| Crystal | Symmetry | Case | Theory | Remark | Surface energy [J/m²] |
|---|---|---|---|---|---|
| TiPdSi | Pnma | (110) surface, 6.4 Å film | GGA-PBEsol | - | 2.35 |
| (11-20) Be2CaP2 surface | P-3m1, trigonal | 9.3 Å thin film | r²SCAN | - | 0.81 |
| (100) Ru5Nb surface | Cmmm, orthorhombic | 5.7 Å thin film | PET-OMat-S (machine-learned potential) | - | 2.89 |
| (110) Mg2STe surface | I-42d, tetragonal | 6.4 Å thin film | HISS | doubtful: it includes the strain energy of another functional's geometry | 0.50 |
| (10-10) RuMgAs surface | P-62m, hexagonal | 5.8 Å thin film | HSE12 | doubtful: it includes the strain energy of another functional's geometry | 1.62 |
| (100) GaPd2Y surface | Pnma, orthorhombic | 10.9 Å thin film | r²SCAN | - | 1.58 |
| IrSi | P21/c | (100) surface, 12.6 Å film | r²SCAN | - | 1.76 |
| (100) Ni2HfB2 surface | I4/mmm, tetragonal | 10.2 Å thin film | PET-OMat-S (machine-learned potential) | - | 2.75 |
| (110) Zn4Ru surface | I4/m, tetragonal | 13.2 Å thin film | GGA-PBEsol | - | 1.22 |
| (001) AgPd6Fe2 surface | C2/m, monoclinic | 7.6 Å thin film | r²SCAN | - | 1.88 |
| (11-20) HfYP2 surface | R-3m, rhombohedral | 7.6 Å thin film | GGA-PBEsol | - | 1.67 |
| (001) Sn4OF6 surface | P2_12_12_1, orthorhombic | 8.0 Å thin film | GGA-PBEsol | - | 0.16 |
| (100) TaZrSi surface | P4/nmm, tetragonal | 5.7 Å thin film | PET-MAD-S 1.6 (machine-learned potential) | - | 2.47 |
| (100) Sn4PbS5 surface | I4, tetragonal | 18.3 Å thin film | r2SCAN+SOC | doubtful: it includes the strain energy of another functional's geometry | -0.11 |
| (100) Hf8C2N3 surface | C2/m, monoclinic | 10.5 Å thin film | PET-OMat-S (machine-learned potential) | - | 2.66 |
| BaIr8P4 | I4/m | (110) surface, 7.3 Å film | HSEsol | doubtful: it includes the strain energy of another functional's geometry | 2.19 |